compound; symmetry; system; theory; result
Bi1 In2 Sb1 Se4 Te2; #8; -; r2SCAN+D3(BJ); "lattice constant a 21.00 Å; lattice constant b 4.087 Å; lattice constant c 7.075 Å; density 6.571 g/cm³; mean distance to the nearest neighbour 2.832 Å; β of the conventional cell 109.6 °"
Ga1 Nb1 O4; #12; -0.75% isotropic strain within the (001) plane; DD-PBE0; theoretical smallest direct gap 6.111 eV
TaSi2C3; P63mc; -; optB88-vdW; theoretical band gap 0.00 eV
Cd2 In1 O8 Sc3; #166; -2.4% isotropic strain within the (0001) plane; SevenNet-0 (machine-learned potential); volume 13.3 Å³ per atom